Task: estimate the r2SCAN+rVV10 result for P6_3mc GaN(10-10) covered by P2_1 Te2O5(001).
Answer: work of separation 1.35 J m⁻², minimum distance across the interface d_min 1.87 Å and interface dipole potential 0.969 eV